With DD-PBE0 on HSE06 geometries, we obtain for a Ca–Fe defect pair (Ca_Ga–Fe_Ga) in α-GaN (charge +1, spin 5/2, about Cs symmetry, nucleus: Ga with 4 N at 1.93 to 1.96 Å, 3.21 Å from the atom with the most spin, mean of 2 alike) (remark: the ground state is unsure) a C_Q(⁶⁹Ga) of 8.15 MHz and an integrated spin magnetization in the atom's Voronoi volume of 0.013 electrons.